| formula | symmetry | system | method | remark | defect formation energy [eV] |
|---|---|---|---|---|---|
| ordered Ge0.1Si0.9 | No. 119 | neutral vacancy on the silicon sublattice (V_Si) (site 3 of 5), 50-atom supercell, Ge-rich conditions | MACE-MPA-0 (machine-learned potential) | doubtful: a label or description may not fit the structure that was computed | 2.24 |
| Sn2GeSiO8 | No. 5 | neutral native germanium interstitial (Ge_i), 24-atom cell, chemical potentials of the pure elements | r2SCAN+rVV10 | doubtful: it includes the strain energy of another functional's geometry | 1.08 |
| ordered InP0.5Sb0.5 | No. 160 | neutral antisite phosphorus on the antimony sublattice (P_Sb), 28-atom cell, chemical potentials of the pure elements | SCAN | doubtful: it includes the strain energy of another functional's geometry | -0.48 |
| marcasite FeS2 | Pnnm | neutral Fe vacancy, 48-atom cell, Fe-rich | PET-OMat-S (machine-learned potential) | - | 2.34 |
| SnO | Pmn21 | neutral Sn vacancy, under +2.4% of biaxial strain in the (010) plane, 32-atom cell, Sn-rich | r2SCAN | doubtful: it includes the strain energy of another functional's geometry | 3.33 |
| BaSrTi2O6 | No. 8 | neutral native oxygen interstitial (O_i), 30-atom cell, chemical potentials of the pure elements | PBEsol | - | 1.52 |
| GaNi2Al | Fm-3m | neutral Al-on-Ni antisite, 32-atom cell, from the pure elements | PET-OMat-S (machine-learned potential) | - | 1.49 |
| CaHfIrZn | F-43m | neutral Ir-on-Zn antisite, 32-atom cell, from the pure elements | PET-MAD-S 1.6 (machine-learned potential) | - | -1.52 |
| LaBeSbO | P4/nmm | neutral Be interstitial, 32-atom cell, from the pure elements | PBE | - | 1.89 |
| Li2TaNbO6 | No. 146 | neutral vacancy on the niobium sublattice (V_Nb), 40-atom cell, chemical potentials of the pure elements | SevenNet-l3i5 (machine-learned potential) | - | 16.37 |
| AuAg9InSn | No. 99 | neutral vacancy on the silver sublattice (V_Ag) (next to 8 Ag and 4 Au), 24-atom cell, chemical potentials of the pure elements | PBEsol | - | 0.88 |
| TaW2Si6 | C2/m | neutral W vacancy, 27-atom cell, from the pure elements | r2SCAN | - | 3.82 |